First-principles data

Compound  Symmetry  Case  Functional  Remark  Result
low quartz (silica)  -  N-for-O substitution complexed with the Na interstitial, charge +1, C1 symmetry  DFT-r2SCAN  -  mean distance from N to 2 Si neighbours (for the defect's N) 1.723 Å; net spin moment 1 μB
regular network Zn-O bond near the interface of a-InGaZnO4 with an a-HfO2 overlayer  -  0.4 Å into the amorphous HfO2 from interface 1, total charge 0, reaction: Zn-O + H2O → Zn-OH + H-O  DFT-r2SCAN  one path at one site in one model; not checked against measurements  energy of the initial state relative to the neutral site alone and H2O in the gas -0.61 eV; energy of the transition state relative to the neutral site alone and H2O in the gas 0.77 eV; energy of the final state relative to the neutral site alone and H2O in the gas -0.75 eV
fragmentation of surface-bound SiF2CH3 into surface-bound CH3 and SiF2 on the Si-terminated (021) plane of C49-type TiSi2 (a shortest, b longest)  -  -  rev-vdW-DF2  not checked against measurements  reaction energy (each species adsorbed separately) -0.18 eV
non-crystalline Al2O3 with 7.2 surface OH groups per square nanometer  -  reaction [C6H6N]* + Ru(tmm)(CO)3 → [C6H6N]Ru(tmm)(CO)2* + CO (Ru(tmm)(CO)3 = tricarbonyl(trimethylenemethane)ruthenium) at a full inhibitor layer of aniline (bound by aniline + OH* → C6H6N* + H2O; 4.5 per nm²), less one molecule per cell,, 1.11 nm² cell, gas at 10 Pa  transition-state theory on optB88-vdW//r2SCAN+rVV10  not checked against measurements; an unconfirmed saddle; one patch of a glass that a learned potential made; the slab has a lower form; with estimated vibrations  log10 of the net rate per site in s⁻¹, ignoring competing reactions (150 °C) -13.3; log10 of the net rate per site in s⁻¹, ignoring competing reactions (250 °C) -11.1; log10 of the net rate per site in s⁻¹, ignoring competing reactions (350 °C) -9.5
cubic aluminum antimonide (AlSb)  F-43m, No. 216  shear displacement of 1/6[11-2] across the (111) slip plane, in the glide set, under 2% tensile biaxial strain in the plane  HSE06 on r2SCAN geometries  not checked against measurements  unstable stacking fault energy (relaxed only along the normal) 1059 mJ/m²; fault energy after the whole slip (relaxed only along the normal) 36.4 mJ/m²
InGaZnO4 with an amorphous structure  -  H atom (neighbours Ga at 1.59 Å (which has 3 O), Zn at 2.18 Å (4 O); nearest O at 2.60 and 2.64 Å) at an O vacancy holding two H (charge 0; as two H on metals; the missing O was bonded to 1 In, 1 Ga and 1 Zn; nearest metals Ga at 1.9 Å, Zn at 2.3 Å, In at 2.5 Å, Ga at 2.8 Å and Ga at 3.1 Å)  DFT-r2SCAN  such values missed their lab check, which had only other elements; a learned potential made the glass; includes a lasting rearrangement of the glass  quadrupole coupling C_Q of ²H 0.068 MHz; field-gradient asymmetry η 0.16
gas-phase dissociation MgH(NEtMe)⁻ → Mg(NEtMe) + H⁻  -  -  ωB97M-V//ωB97X-D3(BJ)  not checked against measurements  dissociation energy at 0 K 2.41 eV
isolated system of one neutral vanadium atom and one neutral tellurium atom  -  lowest electronic state found, relative to the separate atoms  scalar-relativistic r2SCAN  not checked against measurements; r2SCAN's free V atom has a configuration that isn't the lowest in CCSD(T)  interaction energy (1 Å apart) 171.9 eV; interaction energy (1.1 Å apart) 113.8 eV; interaction energy (1.2 Å apart) 74.10 eV; interaction energy (1.3 Å apart) 48.83 eV; interaction energy (1.4 Å apart) 32.05 eV; interaction energy (1.5 Å apart) 20.56 eV
one Mg atom on free-standing pristine monolayer 1T-ZrS2  -  -  RPBE on r2SCAN+rVV10 geometries  the same calculation in r2SCAN+rVV10 missed its lab check; may not be converged  binding energy (at its deepest site, against the free atom, positive if bound) 1.46 eV; energy relative to the free atom (at the transition state for passing through) 1.67 eV
gas-phase dissociation nBuNH2⁺ → NH2CH2CH2⁺ (rearranged) + C2H5  -  parent molecule: butylamine  ωB97M-V//ωB97X-D3(BJ)  not checked against measurements  dissociation energy at 0 K 0.35 eV
rutile germanium dioxide  P4_2/mnm, No. 136  B-for-O substitution  r2SCAN with HSE06 band edges  the host's gap may be too narrow; the carriers probably lie mostly on the host's atoms  transition level above valence band (+1/-1) 3.20 eV; transition level below conduction band (+1/-1) 0.55 eV
the gas-phase ion-pair formation e⁻ + InMe2(dmae) → InMe2⁻ + dmae⁺ (rearranged) + e⁻  -  dmae: 2-dimethylaminoethoxo  ωB97M-V//ωB97X-D3(BJ)  not checked against measurements  thermochemical threshold energy at 0 K 7.69 eV
transition state of the gas-phase abstraction Cu(dmap)2 + H → Cu(CH3N(CH3)CHCH(CH3)O)(dmap) + H2  -  singlet path; dmap: 1-dimethylamino-2-propoxide  ωB97X-D3(BJ)  -  magnitude of the imaginary frequency 567 cm-1; Cu-H distance (additional bond between the two reactants) 1.74 Å; Cu-H Mayer bond order (additional bond between the two reactants) 0.33; total Hirshfeld charge on the first reactant's atoms 0.02 e
bare tungsten(110)  -  Mo(C6H6)2 adsorbed, 1.13 nm² cell, gas at 10 Pa  transition-state theory on rev-vdW-DF2//r2SCAN+rVV10  this method missed its lab check on desorption; a structure isn't fully relaxed; crowded by its periodic images; the adsorbed molecule has a nearly broken bond  log10 of the equilibrium fractional coverage by the intact molecule, ignoring reactions (250 °C) 0.0
interstitial H in amorphous Ga-Zn oxide (Ga:Zn = 5:1)  -  mean over sites  DD-PBE0  a learned potential made the glass; not checked against measurements  transition level below conduction band (+1/-1, counting only the hydride at -1) 0.26 eV
monoclinic ZrO2  P21/c  Co on Zr's site  DFT-r2SCAN  -  Bader charge of the Co atom (defect charge +3) 1.66 e; Bader charge of the Co atom (defect charge +2) 1.69 e; Bader charge of the Co atom (defect charge +1) 1.75 e; Bader charge of the Co atom (defect charge -1) 1.69 e; Bader charge of the Co atom (defect charge -2) 1.40 e; Bader charge of the Co atom (defect charge -3) 1.00 e
beta-silicon nitride  -  C-for-N substitution complexed with a C-for-Si substitution, charge +1, on the N site with 3 Si at 1.73 Å  DFT-r2SCAN  such values missed their lab check  initial-state N 1s binding-energy shift from the perfect crystal (one atom 3.5 Å from the defect's centre) 0.40 eV; initial-state N 1s binding-energy shift from the perfect crystal (one atom 3.7 Å from the defect's centre) 0.50 eV; initial-state N 1s binding-energy shift from the perfect crystal (one atom 4.2 Å from the defect's centre) 0.77 eV
GaN  P63mc  B on Ga's site at the I2 stacking fault on (0001), charge 0  PBEsol on r2SCAN geometries  not checked against measurements  segregation energy (on the site nearest the fault plane, negative if bound) -0.010 eV; segregation energy (on the lowest site near the fault, negative if bound) -0.021 eV
non-crystalline HfO2 carrying 6.7 OH per nm² of surface  -  Si atom (in Cl5Si2; bonded to 3 Cl and Si) of reacted Si2Cl6 (split into Cl5Si2 (on O) and Cl (with no bond to the surface)), coverage 0.84 per nm²  HSE06 ΔSCF on r2SCAN+rVV10 geometries  not checked against measurements; one small patch, and a learned potential made the glass; other products may be lower  core-level Si 2p3/2 binding-energy shift (relative to Si bonded to 3 Cl and Si in gaseous Si2Cl6) -1.73 eV
bare ruthenium(0001)  -  reaction Ru(chd)(CO)3 → C9H7O3Ru* + H* (by C-H scission; Ru(chd)(CO)3 = tricarbonyl(1,3-cyclohexadiene)ruthenium) at a full inhibitor layer of 3-hexyne (bound by hexyne → C6H9* + ½ H2; 3.2 per nm²), less one molecule per cell,, 1.57 nm² cell  r2SCAN+rVV10  -  reacting C-H distance at the transition state 1.76 Å; reacting H-Ru distance at the transition state 2.26 Å; reacting C-Ru distance at the transition state 2.82 Å
gas-phase reaction Sc(NMe2)3 + H2O → Sc(NMe2)2(OH) + HNMe2  -  -  ωB97M(2)//ωB97M-V  not checked against measurements; the saddle lies below the separated products; the reactants first form a complex; the barrier from the reactants' complex may be much higher  activation enthalpy at 298 K (one step, from separated reactants) -87.7 kJ/mol
hexagonal LaAuSb  P6_3/mmc, No. 194  r2SCAN structure  HSE06 + Boltzmann transport with a constant mean free path  the same calculation in r2SCAN missed its lab check; without dispersion, so weakly bound layers or chains may lie too far apart; its Fermi surface is small, so slight doping could change this greatly; this method found a gap on its coarse mesh, which may be false  apparent carrier density from the size of the mean Hall coefficient at 295 K 0.0230 ×10²² cm⁻³; Hall mobility at 295 K per nm of mean free path 5.60 cm²/(V s)
silylation channel of the gas-phase RhCl(PF3)2 + SiH4 reaction leading to Rh(SiH3)(PF3)2 + HCl  -  -  ωB97X-D3(BJ)  -  Rh-Cl distance (reacting bond in the first reactant) 2.26 Å; Rh-Cl Mayer bond order (reacting bond in the first reactant) 0.86; Hirshfeld charge on the Rh in the first reactant 0.13 e; H-Si distance (reacting bond in the second reactant) 1.48 Å; H-Si Mayer bond order (reacting bond in the second reactant) 0.96
orthorhombic Hf0.5Zr0.5O2 sandwiched between two TiN(111) electrodes with 5.6 extra O/nm²  -  Zr atom (bonded to 6 O at 2.04 to 2.34 Å and 1 F at 2.24 Å; bonded to the added F; 2.9 Å into the orthorhombic Hf0.5Zr0.5O2 from the electrode's outer plane that the polarization points away from) at F on O's site (1.3 Å outside the electrode's outer plane that the polarization points away from) in a stack  DFT-r2SCAN  one small model of the interface; the oxide has a head-to-head domain wall  Bader charge of Zr (ground state) 2.67 e